Calculated properties

| formula | symmetry | case | theory | remark | result |
|---|---|---|---|---|---|
| pristine Cu(111) | - | inhibitor layer of benzaldehyde (bound by benzaldehyde → C7H5O* + ½ H2), 1.48 nm² supercell, coverage of 0.7 molecules/nm² | r2SCAN+rVV10 | this layer may not form | work function (WF) 4.47 eV |
| titanium(III) nitride (TiN) | Fm-3m, No. 225 | under uniaxial tension along [111], all other stress components relaxed | DFT (r2SCAN) | - | volumetric strain at a tensile strain of 15% 9.0 % |
| a Ga dangling bond (backed by three N) near the interface of SiO2 on GaN(1-100) | - | 0.6 Å into the GaN from interface 1 | HISS | one site in one model; the same calculation in HSE06 failed its lab check on Si and SiC | (+1/0) charge transition level above the VBM of GaN 3.28 eV |
| SiO2 (amorphous, 4.1 surface F per nm²) | - | C atom (in C3H6O; bonded to O and 2 C, and to O of the surface) of reacted acetone (inserted into a surface Si-O bond), 0.69 nm⁻² coverage | r2SCAN on r2SCAN+rVV10 geometries | one small patch, and a learned potential made the glass; the surface is metastable, as it has a lower form; other products may be lower | Q_Bader of C (ground state) 1.06 e; final-state Bader charge of C, including the core-hole charge -0.02 e; Bader electron gain ΔN of the adsorbate in response to core ionization (overestimates the transferred charge) 0.61 |
| isolated neutral Sn–Hf diatomic system | - | lowest-energy electronic solution found, vs. two non-interacting atoms | scalar-relativistic Hartree-Fock | not checked against measurements | interaction potential at an internuclear distance of 0.4 Å 7998.1 eV; interaction potential at an internuclear distance of 0.45 Å 5501.9 eV; interaction potential at an internuclear distance of 0.5 Å 3895.2 eV; interaction potential at an internuclear distance of 0.6 Å 2110.4 eV; interaction potential at an internuclear distance of 0.7 Å 1210.4 eV; interaction potential at an internuclear distance of 0.8 Å 713.3 eV |
| MoH((CH3)3CN)2Cl adsorbed on Mo(110) | - | - | rev-vdW-DF2 | a ligand is bound by another atom than usual | shortest bond from adsorbate Mo to surface Mo 2.37 angstrom; nearest-neighbour N_ads–Mo_surf distance 2.06 angstrom; nearest-neighbour Cl_ads–Mo_surf distance 2.58 angstrom; nearest-neighbour H_ads–Mo_surf distance 2.02 angstrom; d_max(C-C) within the adsorbate 1.54 angstrom; d_Mo–N of the adsorbed species 2.11 angstrom |
| the reaction SiHCl3* → SiHCl2* + Cl* on Ni-terminated δ-Ni2Si(100) (axes b < a < c) | - | - | r2SCAN+rVV10//rev-vdW-DF2 | not checked against measurements | reaction energy relative to isolated adsorbed species, without coadsorbate interactions -0.83 eV |
| pristine W(110) | - | reaction MoCl5 → MoCl4* + Cl* at a full inhibitor layer of 1,3-dimethylimidazol-2-ylidene (bound by IMe → C5H7N2* + ½ H2; 3.4 per nm²), 1.48 nm² slab cell, gas phase at 10 Pa | transition-state theory on r2SCAN+rVV10 | not checked against measurements; an unconfirmed saddle; the inhibitors move aside, over an unknown barrier; with estimated vibrations | Arrhenius parameter Ea for the rate constant from the adsorbed state at 400 °C 0.28 eV; log10(ν / s⁻¹) of the reaction out of the adsorbed state at 400 °C 13.2; lg(k/s⁻¹) for the reaction starting from the adsorbed state, 400 °C 11.1; base-10 logarithm of the reverse rate coefficient in s⁻¹ at 400 °C 9.5; log10 of the gross forward rate per site in s⁻¹ at 400 °C, not corrected for the reverse reaction 4.1 |
| monoclinic HfO2(001) slab supported on non-crystalline SiO2 | - | Si atom (bonded to 4 O at 1.58 to 1.81 Å; 2.2 Å from the defect's centre; 4.0 Å into the amorphous SiO2 from the interface) at an O vacancy (charge +2; 3.5 Å into the amorphous SiO2 from the interface) in a stack | PBEsol ΔSCF on HSE06 geometries | atoms' shifts narrowly missed their lab check; one small model of the interface; includes a wider rearrangement of the stack; atoms move off their sites; the frozen core made Si's shifts 12% too large in test molecules; not converged with the cell's size | change in the same atom's Si 2p binding energy on introducing the defect 1.92 eV; initial-state Si 2p binding energy shift relative to the same atom in the defect-free structure 1.94 eV |
| a 5-layer stack of WS2 in AbA BcB CbC AcA CbC stacking | - | sites lettered from the bottom, anions in capitals | r2SCAN+rVV10 | not checked against measurements | vacuum-aligned VBM at Γ (upper-side vacuum) -5.340 eV; VBM weight on layer 1 from the bottom 6 %; VBM weight on layer 2 from the bottom 28 %; VBM weight on layer 3 from the bottom 39 %; VBM weight on layer 4 from the bottom 22 %; VBM weight on layer 5 from the bottom 5 % |
| reaction Rh(acac)(CO)* → Rh(CO)* + acac* on Si-terminated MnP-type RhSi(011) (axes b < a < c) | - | acac: acetylacetonate | rev-vdW-DF2 | - | r(Rh···O) of the scissile bond in the transition structure 3.41 angstrom; modulus of the imaginary harmonic frequency of the transition structure on a rigid slab 33 1/cm; net atomic Bader charges summed over the adsorbate in the transition state -1.23 e; zero-point energy correction to the forward activation energy -0.04 eV |
| fluorinated monoclinic HfO2(-111) surface at a F coverage of 18.3 nm⁻² | - | reaction Hf(Me2amd)2* + 2 F* → Hf vacancy + HfF2(Me2amd)2(g) (Me2amd = N,N'-dimethylacetamidinate) at a top Hf atom (originally bonded to already come out onto the surface, 6.3 Å from its site, and has 6 F), reconstructed surface, 1.31 nm² cell | rev-vdW-DF2//r2SCAN+rVV10 | not checked against measurements; includes a rearrangement of the surface; the surface has many rebuilt forms, and lower ones may exist; the surface is metastable, as it has a lower form | energy required for desorption of the etch product 3.41 eV |
| Ga(OH)2(H2O)–PH2 + H3O⁺(aq) (Ga–P acid hydrolysis, GaP cluster model) | - | no further explicit waters, etchant at 1 mol/L, hydrolysis | LC-ωPBE-D3(BJ)/SMD//B3LYP-D4 | this method missed its lab check; the metal has fewer neighbors than in many solids, so may react far more easily than its film; the metal may hold too few waters; with so few waters the separated reactants lie too high, so the etchant seems too reactive; ωB97M-V's barriers on metals are below measured ones | Gibbs free energy of activation ΔG‡ at 25 °C for the greatest climb from the reactants or any previously reached minimum 68.6 kJ mol⁻¹; log10(k_Eyring/s⁻¹) per bond at 25 °C with 1 mol/L etchant 0.8 |
| [Ni(C6H6NO6)(H2O)2]- in aqueous media | - | octahedral, triplet, ligand bound by 1 amine N and 3 carboxyl O; ligand, in any protonation state: nitrilotriacetate | B3LYP-D4/C-PCM with no outer waters | - | shortest Ni–O(carboxyl) bond length 2.033 angstrom; longest Ni–O(carboxyl) bond length 2.068 angstrom; Ni–N coordination bond length for the ligand's amine group 2.091 angstrom; r_min(Ni–O_water) 2.108 angstrom; d_max(Ni–OH2) 2.142 angstrom |
| hydrogenated amorphous silicon-carbon alloy (a-SiC:H) with 42 at.% H (model composition Si40C44H60) | - | one CH4 molecule, most stable site in a single supercell, center 2.35 Å from the nearest unperturbed host atom, shortest guest–host distance d(H–H) = 1.90 Å | PBE0-D3(BJ) on r2SCAN+rVV10 geometries | not checked against measurements; the glass is a bond-switching model | E_sol (vs. free gas, < 0 if bound) -0.16 eV |
| bare C54-TiSi2(001) | - | reaction MoO2Cl2 → MoO2Cl* + Cl* at a full inhibitor layer of butanethiol (bound by BuSH → C4H9S* + H*; 5.1 per nm²), less one molecule per cell,, 1.57 nm² cell, gas at 10 Pa | transition-state theory on optB88-vdW//r2SCAN+rVV10 | not checked against measurements; from a constrained structure, not a true saddle; the slab has a lower form; with estimated vibrations | log10 of the gross forward rate per site in s⁻¹ at 400 °C, not corrected for the reverse reaction 4.2 |